formula; symmetry; case; method; remark; E_surf [J/m2]
(1 0 5) Rb2K4O surface; No. 139; -; r²SCAN; perhaps lowered by a distortion; 0.13
(0 1 2) gamma-tungsten trioxide surface; -; -; r²SCAN; -; 1.39
PdZnAs; F-43m; (111) surface; r²SCAN; -; 0.78
(3 1 0) Ga3AsS3 surface; No. 8; -; r2SCAN+rVV10; -; 0.68
(3 3 1) Zr4Au2B surface; No. 227; -; GGA-PBEsol; -; 1.96
(2 0 1) Ca7ZrTi8N16 surface; No. 99; -; r²SCAN; -; 1.15
Na2MgMnF6; R3; (11-20) surface; r2SCAN+U; -; 0.68
CuMgHg2GaTe5; C2221; (051) surface; r2SCAN+rVV10; -; 0.40
(0 0 1) ordered Tc2Ge0.5Si0.5 surface; No. 123; -; GGA-PBEsol; -; 1.91
Cu2MnSnO4; P2/m; (11-1) surface; r2SCAN+U; -; 0.75
La2Ga3AlN6; P1; (110) surface; r²SCAN; -; 1.26
K2Sn2O3; I213; (201) surface; r²SCAN; -; 0.56
(0 1 0) Cu2GeTe2S surface; No. 44; -; r²SCAN; -; 0.26
MgZnO2; Pna21; (320) surface; r²SCAN; -; 1.36
Na2NiF4; Pbam; (101) surface; r²SCAN; -; 0.62
BS; R3m; (01-18) surface; r2SCAN+rVV10; may be polar; 1.01
LaAg8Al4; I4/mmm; (321) surface; r²SCAN; -; 1.16
(11-20) Li3Hg5Bi surface; No. 189; -; GGA-PBEsol; -; 0.53
(10-11) Ba2PtIn2As3 surface; No. 187; -; r2SCAN+rVV10; -; 0.84
(0 0 1) Ta4GeTe surface; No. 129; -; r2SCAN+rVV10; -; 0.26
(0001) ordered Ba0.5Ca0.5Hg2 surface; No. 191; -; r²SCAN; -; 0.61
(10-10) MgHf3N4 surface; No. 194; -; r²SCAN; -; 1.96
(1 0 0) PbYBiZrO6 surface; No. 100; -; r2SCAN+rVV10; -; 1.00
(10-11) AlSi2C2N surface; No. 160; -; r²SCAN; may be polar; 3.39